Crystal, Symmetry, Case, Functional, Remark, Smallest-magnitude principal value of the ⁶⁹Ga hyperfine tensor [MHz], Middle principal value of A(⁶⁹Ga) by magnitude [MHz], Largest-magnitude principal value of the ⁶⁹Ga hyperfine tensor [MHz]
indium gallium zinc oxide (InGaZnO4), P2/m, "N-N pair (N(O)–N(O)), Ga and Zn ordered in rows, charge +3, spin 1/2, on the O site with 2 Ga and 2 Zn at a mean 1.99 Å and the O site with 1 Ga and 3 In at a mean 2.15 Å, about Cs symmetry, nucleus: Ga with 3 O at 1.80 to 1.83 Å and 1 N at 1.98 Å, 2.47 Å from the atom with the most spin", HSE06, the isotropic part lacks core polarization, 268, 270, 350